Calculated properties

Task: estimate the DFT (PBEsol) result for TaWMoCo5 (Amm2).
Answer: compression modulus 274 GPa

Q: What does DFT (PBEsol) give for Fr₂NiH₄ (I4/mmm)?
A: The compression modulus is 13 GPa.

Task: estimate the DFT (PBEsol) result for Ru₂CuAl₃ (P4/mmm).
Answer: compression modulus 183 GPa

Q: What does DFT (r2SCAN) give for CsRbLi2Te2 (P4mm)?
A: The compression modulus is 17 GPa.

Task: estimate the DFT (PBEsol) result for Zn₂PbSe₄ (I4̄2m) (remark: doubtful: differences from other cells or methods may come from unequal k-meshes, smearings or other settings).
Answer: compression modulus 31 GPa

Q: What does PET-OMat-S (machine-learned potential) give for Ga₄Al₃P₆As (R3m)?
A: The compression modulus is 76 GPa.

Task: estimate the SevenNet-0 (machine-learned potential) result for CuAg₇ (I4/mmm) (remark: doubtful).
Answer: compression modulus 93 GPa

Task: estimate the PET-OMat-S (machine-learned potential) result for ReNiSn (F-43m).
Answer: compression modulus 149 GPa

Q: What does DFT (r2SCAN) give for Ca2PbO3 (P-3m1)?
A: The compression modulus is 109 GPa.

Task: estimate the hybrid DFT (HSE06) result for Ta4IrZn3 (Pmmm).
Answer: compression modulus 191 GPa

Task: estimate the DFT (r2SCAN) result for HfZrN2O (I4mm).
Answer: compression modulus 165 GPa

Q: What does PET-OMAD-S (machine-learned potential) give for B₇N₃P₃As (Imm2)?
A: The compression modulus is 215 GPa.